First-principles data

formula, space group, system, method, remark, relative energy vs. Fmm2 ordering [meV per atom]
monoclinic Ag2 Hg1 Se2 Si1 Te2, Cm, Cm order with 58% unlike pairs, TM, doubtful: it includes the strain energy of another functional's geometry, -5.471
orthorhombic Ag1 Al1 Au1, Cmmm, -, PET-OMat-S (machine-learned potential), -, 16.85
Ag2HgSnS2Se2, Amm2, -, r2SCAN+D3(BJ), doubtful: it includes the strain energy of another functional's geometry, 0.433
monoclinic Co4 Cr3 Fe1, P2/m, -, RPA@r2SCAN, -, 6.021
orthorhombic Ag3 Se4 Zr1, Amm2, -, optB88-vdW, doubtful: it includes the strain energy of another functional's geometry, 28.27
monoclinic Cu2 S2 Se2 Ti1 Zn1, C2, -, DFT-r2SCAN, -, -0.576
AgHg2InSe2S2, P1, -, CAM-B3LYP, doubtful: it includes the strain energy of another functional's geometry, -0.561
Ag2CdSnS2Se2, Aem2, -, DFT-PBEsol, -, 69.67
orthorhombic Al1 In3 Mo2 Sc1, Cmmm, Cmmm order with 50% unlike pairs, r2SCAN+D3(BJ), doubtful: it includes the strain energy of another functional's geometry, -0.320
Ag2GeSiTe4, Ama2, -, OFR2, doubtful: it includes the strain energy of another functional's geometry, 38.25
triclinic Ag2 Ge1 Hg1 Se2 Te2, P1, -, OFR2, doubtful: it includes the strain energy of another functional's geometry, 34.78
orthorhombic Ag2 Ge1 Hg1 O4, Ama2, -, DFT-r2SCAN, -, 13.30
triclinic Cu2 Hg1 S2 Se2 Sn1, P1, -, DFT-HSE06, doubtful: it includes the strain energy of another functional's geometry, 14.22
triclinic Ag2 S2 Sn1 Te2 Zn1, P1, -, DFT (LDA), doubtful: it includes the strain energy of another functional's geometry, 51.58
monoclinic Ag2 Si1 Sn1 Te4, C2, -, optPBE-vdW, doubtful: it includes the strain energy of another functional's geometry, 43.66
triclinic At1 I3 N4 Zr4, P-1, -, SOGGA, doubtful: it includes the strain energy of another functional's geometry, 0.087